## HfF2I2 (Cmmm)
PBE+D3(BJ) results
mean atomic volume: 30.9 A^3/atom